crystal  system  theory  remark  result
gas-phase dissociation SnH(NMe2)⁻ → SnH⁻ + NMe2  -  ωB97M-V//ωB97X-D3(BJ)  not checked against measurements  dissociation energy at 0 K 2.16 eV
H–Os pair (neutral atoms, isolated)  lowest state found, head-on (180° c.m. scattering), c.m. energies  scalar-relativistic ωB97M-V  not checked against measurements; lacks spin-orbit coupling, which matters here  turning-point distance for a collision energy of 1 eV 1.144 angstrom; turning-point distance for a collision energy of 3 eV 1.075 angstrom; turning-point distance for a collision energy of 10 eV 0.934 angstrom; turning-point distance for a collision energy of 30 eV 0.754 angstrom; turning-point distance for a collision energy of 100 eV 0.545 angstrom
Na on W's site in amorphous WN  mean over sites  RPBE on r2SCAN geometries  not checked against measurements; a learned potential made the glass; only 2 sites gave a value; sites were chosen for an easy hop of the host's atom  defect-pair binding energy with a neighbouring V_W (positive: attractive, negative: repulsive) 0.05 eV
gas-phase dissociative electron attachment e⁻ + Ru(allyl)I(CO) → Ru(allyl)(CO) + I⁻  -  PBE0-D3(BJ)//ωB97X-D3(BJ)  not checked against measurements  reaction threshold energy from thermochemistry at 0 K -0.05 eV
F2 adsorbed on bare Si0.5Ge0.5(100), with buckled dimers (p(2×2))  coverage 0.82 per nm², reacted: split into 2 × F (on Si), 1 F-F bond opened  RPBE-D3//r2SCAN+rVV10  the same calculation in r2SCAN+rVV10 missed its lab check; one random arrangement of the alloy  E_ads for reactive adsorption from the gas phase (negative if exothermic) -8.30 eV
crystalline germanium (Fd-3m) with 8.1×10²⁰ cm⁻³ of antimony impurities occupying 1.85% of the lattice sites  periodic neutral impurities, r2SCAN lattice of the undoped host, spin-orbit coupling neglected, conduction band minimum taken at the L point  LAK on r2SCAN geometries  not checked against measurements; the sampled k-points may miss some valleys  Fermi level relative to the conduction band minimum of the undoped host at the same electron concentration with a jellium background 0.397 eV
AlSb  As atom occupying a Sb lattice site, μi = μi(pure element) for every species  rev-vdW-DF2 with HSE06 band edges  not checked against measurements  energy of defect formation with the Fermi level at the gap centre -0.60 eV; q minimizing the formation energy E_f(q) at EF = Eg/2 above the VBM 0.00 e
hydroxylated α-Al2O3 substrate, (0001) face, bridging OH site density 15.3 nm⁻²  reaction O-H* + GaEt3 → O-GaEt2* + C2H6 (first ligand exchange), surface supercell of 1.37 nm²  transition-state theory on ωB97M-V//r2SCAN+rVV10  r2SCAN+rVV10 missed its lab check on barriers; a higher saddle may lie on the way; a lower path may exist  log10 k_ads→TS (k in s⁻¹) at 100 °C -4.4; log10 k_ads→TS (k in s⁻¹) at 200 °C -0.6; log10 k_ads→TS (k in s⁻¹) at 300 °C 1.8; log10 k_ads→TS (k in s⁻¹) at 400 °C 3.6